Simulation summary

At the r2SCAN+rVV10 level, Sr2MgBiSb in Cmc21 (at 300 K) shows a median mean free path Λ of thermal energy carriers of 21 nm, a median velocity of the phonons responsible for heat conduction of 1.6 km s⁻¹ and a median τ of heat-carrying phonons of 12 ps.
At the r2SCAN meta-GGA level, barium nitridoborate in P2_12_12_1, #19 (at a temperature of 300 K) shows a median mean free path Λ of thermal energy carriers of 12 nm, a median velocity of the phonons responsible for heat conduction of 1.7 km s⁻¹ and a median τ of heat-carrying phonons of 6.5 ps.
At the r2SCAN meta-GGA level, LaY7O12 in I2_12_12_1, #24 (at a temperature of 600 K) shows a median mean free path Λ of thermal energy carriers of 56 nm, a median velocity of the phonons responsible for heat conduction of 3.2 km s⁻¹ and a median τ of heat-carrying phonons of 14 ps.
According to r2SCAN meta-GGA, FeTh2Se5 in C2/c, #15 (at a temperature of 300 K) has a median mean free path Λ of thermal energy carriers of 19 nm, a median velocity of the phonons responsible for heat conduction of 1.9 km s⁻¹ and a median τ of heat-carrying phonons of 8.6 ps.
At the r2SCAN+rVV10 level, CeSI in Pbca (at 600 K) shows a median mean free path Λ of thermal energy carriers of 4.0 nm, a median velocity of the phonons responsible for heat conduction of 1.5 km s⁻¹ and a median τ of heat-carrying phonons of 3.3 ps.
At the r2SCAN meta-GGA level, MgPdF6 in P-31c, #163 (at a temperature of 300 K) shows a median mean free path Λ of thermal energy carriers of 32 nm, a median velocity of the phonons responsible for heat conduction of 2.6 km s⁻¹ and a median τ of heat-carrying phonons of 12 ps.
At the r2SCAN meta-GGA level, gamma-Na2BeF4 in Pnma (at 300 K) shows a median mean free path Λ of thermal energy carriers of 10 nm, a median velocity of the phonons responsible for heat conduction of 2.7 km s⁻¹ and a median τ of heat-carrying phonons of 3.5 ps.
According to r2SCAN meta-GGA, Sc4In2O9 in P-3c1, #165 (at a temperature of 300 K) has a median mean free path Λ of thermal energy carriers of 94 nm, a median velocity of the phonons responsible for heat conduction of 3.7 km s⁻¹ and a median τ of heat-carrying phonons of 21 ps.
According to r2SCAN meta-GGA, Pr2ZrS5 in Pnma, #62 (at a temperature of 300 K) has a median mean free path Λ of thermal energy carriers of 37 nm, a median velocity of the phonons responsible for heat conduction of 2.6 km s⁻¹ and a median τ of heat-carrying phonons of 12 ps.
According to r2SCAN meta-GGA, pyrochlore terbium stannate (at a temperature of 600 K) has a median mean free path Λ of thermal energy carriers of 21 nm, a median velocity of the phonons responsible for heat conduction of 3.3 km s⁻¹ and a median τ of heat-carrying phonons of 5.6 ps.
According to r2SCAN+rVV10, LaInTe2 in Amm2, #38 (at a temperature of 300 K) has a median mean free path Λ of thermal energy carriers of 6.7 nm, a median velocity of the phonons responsible for heat conduction of 1.7 km s⁻¹ and a median τ of heat-carrying phonons of 3.9 ps.
At the r2SCAN+rVV10 level, NiP2S6 in C2, #5 (at a temperature of 300 K) shows a median mean free path Λ of thermal energy carriers of 69 nm, a median velocity of the phonons responsible for heat conduction of 3.1 km s⁻¹ and a median τ of heat-carrying phonons of 19 ps.